DFT results

When Pd_Zr in m-zirconia (charge -1, spin 1/2, about C1 symmetry, nucleus: Zr with 7 O at 2.00 to 2.32 Å, 3.94 Å from the atom with the most spin) is calculated with DD-PBE0 on HSE06 geometries (remark: not checked against measurements), the ⁹¹Zr quadrupole coupling constant CQ is -31.6 MHz. When Si on Hf's site next to W on Hf's site in HfZrO4 [Pc] (polar orthorhombic phase, Hf and Zr in alternate (001) planes, charge +1, spin 1/2, about C1 symmetry, nucleus: Zr with 7 O at 2.05 to 2.26 Å, 3.38 Å from the atom with the most spin) is calculated with r²SCAN on HSE06 geometries (remark: not checked against measurements), the ⁹¹Zr quadrupole coupling constant CQ is -21.4 MHz.